{"formula": "Ga1 Ge2 Mg6", "sg": "#71", "xc": "r2SCAN", "formation energy per atom [eV per atom]": -0.26}
{"formula": "CrMn4Co10Ga5", "sg": "R-3m", "xc": "r2SCAN", "formation energy per atom [eV per atom]": -0.19}
{"formula": "CaZrSi2O7", "sg": "C2", "xc": "r2SCAN", "formation energy per atom [eV per atom]": -3.35}
{"formula": "Li2BeSiS4", "sg": "I-4", "xc": "r2SCAN", "formation energy per atom [eV per atom]": -1.22}
{"formula": "Au1 Cd1 O2", "sg": "#2", "xc": "HSEsol", "formation energy per atom [eV per atom]": -0.56}
{"formula": "Ba1 O8 P2 Sr2", "sg": "#166", "xc": "r2SCAN", "formation energy per atom [eV per atom]": -3.15}
{"formula": "MgPdAl", "sg": "Pnma", "xc": "r2SCAN+rVV10", "formation energy per atom [eV per atom]": -0.62}
{"formula": "Ir1 Mg2 Sn1", "sg": "#216", "xc": "r2SCAN", "formation energy per atom [eV per atom]": -0.26}
{"formula": "AuIn5Se4S4", "sg": "Cmm2", "xc": "r2SCAN+rVV10", "formation energy per atom [eV per atom]": -0.61}
{"formula": "hexagonal ZnIn2S4", "sg": "#164", "xc": "r2SCAN+rVV10", "formation energy per atom [eV per atom]": -0.76}
{"formula": "CrB-type MnB", "xc": "r2SCAN", "formation energy per atom [eV per atom]": -0.46, "experiment": "MnB (Pnma): formation enthalpy -75.3 kJ/mol (298 K)"}
{"formula": "Cd1 Cu2 S2 Se2 Si1", "sg": "#5", "xc": "r2SCAN", "formation energy per atom [eV per atom]": -0.55}
{"formula": "Ba5Bi3F", "sg": "I4/mcm", "xc": "r2SCAN+rVV10", "formation energy per atom [eV per atom]": -1.72}
{"formula": "Al3 N4 Sc1", "sg": "#38", "xc": "r2SCAN", "formation energy per atom [eV per atom]": -1.57}
{"formula": "Heusler ErCu2In", "xc": "r2SCAN", "formation energy per atom [eV per atom]": -0.39}
{"formula": "HgP2", "sg": "P63/mmc", "xc": "r2SCAN+rVV10", "formation energy per atom [eV per atom]": 0.04}
{"formula": "orthorhombic La2Ti2O7", "sg": "#36", "xc": "r2SCAN+rVV10", "formation energy per atom [eV per atom]": -3.71}
{"formula": "Ga6 Li1 Ti1", "sg": "#123", "xc": "r2SCAN", "formation energy per atom [eV per atom]": -0.23}
{"formula": "Fe2 Mn3", "sg": "#166", "xc": "r2SCAN", "formation energy per atom [eV per atom]": 0.16}
{"formula": "As2 La1 Pt8", "sg": "#12", "xc": "r2SCAN", "formation energy per atom [eV per atom]": -0.58}
{"formula": "ZnInGaSe4", "sg": "I-4", "xc": "r2SCAN+rVV10", "formation energy per atom [eV per atom]": -0.75}
{"formula": "Mg4Se3S", "sg": "Pmm2", "xc": "r2SCAN+rVV10", "formation energy per atom [eV per atom]": -1.49}
{"formula": "Hg2CdTe2S", "sg": "Imm2", "xc": "r2SCAN+rVV10", "formation energy per atom [eV per atom]": -0.31}
{"formula": "Pr1 Pt1 Sn1", "sg": "#189", "xc": "r2SCAN", "formation energy per atom [eV per atom]": -1.12}
{"formula": "Bi1 In2 Te1", "sg": "#166", "xc": "r2SCAN+rVV10", "formation energy per atom [eV per atom]": -0.19}
{"formula": "Al1 Ga4 Sb5", "sg": "#44", "xc": "r2SCAN+rVV10", "formation energy per atom [eV per atom]": -0.21}
{"formula": "Ca1 Cu6 Ge2", "sg": "#12", "xc": "r2SCAN", "formation energy per atom [eV per atom]": -0.11}
{"formula": "Ba1 Ca1 Mg1", "sg": "#107", "xc": "r2SCAN", "formation energy per atom [eV per atom]": -0.03}
{"formula": "Bi1 Mg3 Sb1", "sg": "#156", "xc": "HSE06", "formation energy per atom [eV per atom]": -0.40}
{"formula": "Ba5 O12 Pa3", "sg": "#189", "xc": "r2SCAN", "formation energy per atom [eV per atom]": -3.50}
{"formula": "As1 Ba1 In1", "sg": "#62", "xc": "r2SCAN+rVV10", "formation energy per atom [eV per atom]": -1.02}
{"formula": "InSiO3", "sg": "P-31m", "xc": "r2SCAN", "formation energy per atom [eV per atom]": -2.14}